First-principles data

Sr₃CoInO₆ (R3̄c) was studied in DFT-HSE06, where its computed band gap Eg equals 4.35 eV.
Ba₇Ga₄Sb₉ (Pmmn) was studied in r2SCAN+rVV10, where its NN Ga–Sb separation equals 2.62 Å, its NN Ba–Ga separation equals 3.32 Å and its NN Ba–Sb separation equals 3.33 Å.
SrMnF5 (C2/c) was studied in r2SCAN+U, where its C44 equals 30.8 GPa, its C55 equals 43.6 GPa, its C66 equals 13.7 GPa, its C15 equals 42.6 GPa, its C25 equals -21.9 GPa and its C35 equals -16.9 GPa.
Na₂HgZrSe₄ (P2/m) was studied in DFT-HSE06, where its computed band gap Eg equals 0.89 eV.
Within r2SCAN+rVV10, Ba₄RhCu₂Zn (P6̄m2) is found to have a volume-normalized absorption cross section of a small nanosphere in water (400–700 nm) of 32 μm²/μm³ and a volume-normalized absorption cross section of a small nanosphere in water (700–1350 nm) of 7.9 μm²/μm³.
Within r2SCAN+rVV10, TiAt₂Br (Amm2) is found to have an electric field gradient Vzz at Ti of -7.38 ×10²¹ V/m², an EFG asymmetry (Ti) of 0.03, an absolute value of eQV_zz/h at the titanium nucleus of 44.1 MHz, a highest-frequency Ti NQR line of 9.44 MHz, an electric field gradient Vzz at Br of -11.2 ×10²¹ V/m² and an EFG asymmetry (Br) of 0.78.
ScFeGe2 (Pbam) was studied in DFT-r2SCAN, where its DOS at EF equals 0.44 per eV per atom.
Within DFT-r2SCAN, RhBiSb (P2₁/c) is found to have an electric field gradient Vzz at Rh of 3.71 ×10²¹ V/m², an EFG asymmetry (Rh) of 0.84, an electric field gradient Vzz at Bi of -27.1 ×10²¹ V/m², an EFG asymmetry (Bi) of 0.52, an absolute value of eQV_zz/h at the bismuth nucleus of 276 MHz and a highest-frequency Bi NQR line of 45.0 MHz.